Simulation summary

single-silanol-terminated (101) surface of α-cristobalite SiO2 with a hydroxyl density of 4.9 nm⁻², etch step (*O)3GeF + HF(g) → (*O)2GeF2 + *OH (HF breaking the Ge-O back bond; Ge in place of the reacting Si atom), 1.63 nm² surface cell by HSE06-D3(BJ)//r²SCAN+rVV10 → calculated thin-slab bandgap (before the etch step, surface states included) 7.53 eV, slab valence band maximum (VBM) including surface states, relative to vacuum, before reaction -9.20 eV, vacuum-referenced lowest unoccupied eigenvalue of the slab prior to the step -1.67 eV, calculated E_gap (thin slab, incl. surface states, TS) 7.18 eV, calculated post-reaction thin-slab bandgap (products adsorbed, surface states included) 7.44 eV
(0001) surface of β-Si3N4 covered with NH2 (6.0 nm⁻²) and NH (6.0 nm⁻²), reaction N-SiH3* + N → N-SiH2* + NH (hydrogen abstraction by a radical; following N-H* + SiH3(NiPr2) → N-SiH3* + HNiPr2; the grafted Si is bonded to one NH of the surface), 1.50 nm² supercell by HSE06-D3(BJ)//r²SCAN+rVV10 → calculated electronic gap of the thin slab model with its surface states prior to the reaction step 4.34 eV, highest occupied orbital energy E_HOMO of the unreacted slab (vacuum level at zero) -5.14 eV, lowest unoccupied eigenvalue of the slab prior to the step (E_vac = 0) -0.81 eV, calculated energy gap of the thin slab including surface states at the reaction's saddle point 2.70 eV, calculated thin-slab band gap including surface states after the reaction and removal of any gaseous product 2.68 eV, top of the slab's occupied states referenced to vacuum after the step once any gaseous product has left -4.69 eV